Calculations on YZnSi (No. 119) with DFT-r2SCAN yield a bulk modulus of 93 GPa.